Calculated properties

ferroelectric orthorhombic hafnia, $\mathrm{H_{i}}$-$\mathrm{F_{O}}$ associate, minimum-energy configuration at every charge state
functional: HSE06
remark: not checked against measurements
defect relaxation volume in charge state -2 at E$_F$ = E$_{VBM}$: 7.2 Å³
Ω$_{rel}$ for q = -2 with E$_F$ at the conduction-band minimum: 4.4 Å³
gradient of formation energy against tensile biaxial strain, (001) plane, charge -2, p-type limit (E$_F$ at VBM): -49 meV/%
linear coefficient of E$_f$(ε) for uniaxial stress in the [100] direction, ε > 0 in tension, charge state -2, ε$_F$ at the VBM: 30 meV/%

low quartz (silica), $\mathrm{Ge_{Si}}$-$\mathrm{B_{Si}}$ associate, charge 0, spin 1/2, about C1 symmetry, nucleus: Si with 4 O at 1.61 Å, 4.26 Å from the atom with the most spin
functional: DD-PBE0 on HSE06 geometries
Voronoi atomic spin population ρ: 0.000 electrons

bare CoSi2(111), ending in a Si-Co-Si trilayer, I atom (bonded to Si) of intact adsorbed SiH2I2, coverage 0.91 per nm²
functional: RPBE ΔSCF on r2SCAN+rVV10 geometries
remark: not checked against measurements; at best metastable, as a reacted form is lower
I 3d5/2 binding energy shift relative to I bonded to Si in gas-phase SiH$_2$I$_2$ (work function of the adsorbate-free surface added): -1.17 eV

amorphous InGaZnO_x (In/Ga/Zn molar ratio 1/2/1), O atom (bonded to 2 Ga and 1 Zn at 1.84 to 1.98 Å), quenched sample no. 2, free of defects
functional: HSE06 on r2SCAN geometries
remark: such values missed their lab check; a learned potential made the glass
NQCC C_Q for ¹⁷O: 5.44 MHz

gas-phase dissociative ionization e⁻ + TiCpCl2 → TiCl2 + Cp⁺ + 2 e⁻
functional: B2GP-PLYP-D3(BJ)//ωB97X-D3(BJ)
remark: not checked against measurements
thermodynamic threshold (T = 0 K): 12.33 eV

the aqueous equilibrium [Fe(NH3)3(H2O)3]³⁺ + NH3 ⇌ [Fe(NH3)4(H2O)2]³⁺ + H2O
functional: ωB97M-V/SMD//B3LYP-D4 with no outer waters
remark: this method missed its lab check; the method's mean absolute error on like measurements is 8.1 log units
log10 of the stability constant at 25 °C: 4.4
standard-state reaction Gibbs free energy (25 °C): -25.3 kJ mol⁻¹

YRh$_5$ [P6/mmm, No. 191], structure optimized with r2SCAN
functional: r2SCAN + Boltzmann transport with a constant relaxation time
remark: this method missed its lab check on Hall coefficients for a constant mean free path
ordinary R$_H$ at 295 K (H ∥ a, low-field limit, negative if electron-like): 0.790 ×10⁻¹⁰ m³/C
low-field ordinary Hall coefficient R$_H$ at 295 K for B ∥ c: 0.709 ×10⁻¹⁰ m³/C
direction-averaged initial slope dρ_H/dB of the ordinary Hall resistivity at 295 K (negative if electron-like): 0.763 ×10⁻¹⁰ m³/C

bare C54-TiSi2(001), Cl atom (bonded to Ti of the surface; one of 3 alike) of reacted Si2Cl6 (split into Cl2Si2 (on Si and Ti), 3 × Cl (on Ti) and Cl (on Si and Ti)), coverage 0.64 per nm²
functional: r2SCAN ΔSCF on r2SCAN+rVV10 geometries
remark: not checked against measurements; the thin slab distorts; the surface is metastable, as it has a lower form; other products may be lower
Cl 2p3/2 binding energy shift relative to Cl bonded to Si in gas-phase Si$_2$Cl$_6$ (work function of the adsorbate-free surface added): -4.94 eV
initial-state term of ΔE$_B$(Cl 2p3/2) relative to Cl attached to Si in Si$_2$Cl$_6$ gas, after adding the work function Φ of the adsorbate-free surface: -2.10 eV
electronic relaxation part of the work-function-corrected chlorine 2p3/2 XPS shift vs. Cl attached to Si in Si$_2$Cl$_6$ vapour (Φ of the adsorbate-free surface added): -2.84 eV

(0001) face of beta-Si$_3$N$_4$ bearing 6.0 NH$_2$ and 6.0 NH species per square nanometre, Si atom (in Cl4Si2; bonded to 3 Cl and Si, and to N of the surface) of the adsorbed product of the step N-H* + N-Si(SiCl3)Cl2* → (N)2Si(SiCl3)Cl* + HCl (earlier: Si2Cl6 binds at N-H and loses Cl as HCl; SiCl3 = trichlorosilyl), surface concentration Γ = 0.67 nm⁻²
functional: HSE06 ΔSCF on r2SCAN+rVV10 geometries
remark: its lab check passed, but had no case like this; the product may have lower forms
Si 2p3/2 binding energy (referenced to the vacuum level of the adsorbate-free surface, calibrated to one measured line): 106.18 eV
silicon 2p3/2 core-electron binding energy shift (ΔCEBE) from the same level in the substrate: 1.50 eV

Sr-site-substituted SrTiO$_3$ in the perovskite structure (3 Ca per 8 f.u.), one quasi-random cell, stress-free, space group Pm, pseudocubic axes a ≤ b ≤ c, single domain at 0 K and fixed strain
functional: PBEsol
remark: the same calculation in r2SCAN+rVV10 missed its lab check; the perovskite cell's tilts and polarity may come from its cation order; the cell is polar, so this may be a frozen ferroelectric's response; omits the quantum motion that keeps real SrTiO3 non-polar
dielectric constant along a between fields of ±1 MV/cm: 217
field-induced polarization along a at 1 MV/cm: 19.11 μC/cm²
capacitive energy density at an a-axis electric field of 1 MV/cm: 6.40 J/cm³

amorphous InGaZnO_x (In/Ga/Zn molar ratio 1/3/6), In atom (bonded to 5 O at 2.05 to 2.35 Å), quenched sample no. 1, free of defects
functional: LAK on r2SCAN geometries
remark: such values missed their lab check, which had only other elements; a learned potential made the glass
¹¹⁵In NQCC (C_Q): 236 MHz

dissociation of adsorbed CFO into adsorbed CF and O on Cu(111)
functional: optB88-vdW//rev-vdW-DF2
remark: the same calculation in rev-vdW-DF2 missed its lab check
activation energy from the adsorbed reactant: 2.18 eV

CN dissociation (CN* → C* + N*) on Mo(110) with atomic oxygen preadsorbed at 10.7 nm⁻², surface cell area 1.12 nm²
functional: r2SCAN+rVV10//rev-vdW-DF2
remark: not checked against measurements; the layer rearranges into a higher form than its reference, and a lower one may exist; the layer has a lower arrangement that the search missed
energy of reaction with all species adsorbed separately: -1.00 eV

Si$_3$Ge (P-4m2) doped with boron to 7.5×10²⁰ cm⁻³ (6.25% of the germanium sites), ordered alloy supercell, periodic charge-neutral doping, pristine r2SCAN lattice constants, SOC not included
functional: r²SCAN
remark: the same calculation in HSE06 missed its lab check
theoretical dopant-induced band-gap change ΔE$_g$ between host-derived band edges: 0.012 eV

zirconium dioxide [P4$_2$/nmc, No. 137], $\mathrm{B_{i}}$ center
functional: DD-RSH-CAM
remark: a lower state may be missing; this method missed its lab check
(−/3+) CTL above the VBM: 5.58 eV
(−/3+) CTL below the CBM: 1.09 eV

amorphous InGaZnO_x (In/Ga/Zn molar ratio 5/1/6), O atom (bonded to 2 In and 2 Zn; 3.06 Å from the defect) at an O vacancy (charge 0; the missing O was bonded to 1 In, 1 Ga and 1 Zn; nearest metals Zn at 1.5 Å, Ga at 1.7 Å, In at 2.7 Å, Zn at 3.2 Å and Zn at 3.4 Å)
functional: r²SCAN
remark: such values missed their lab check; a learned potential made the glass; it may ionize in a larger cell
NQCC C_Q for ¹⁷O: 2.65 MHz
EFG asymmetry parameter η: 0.35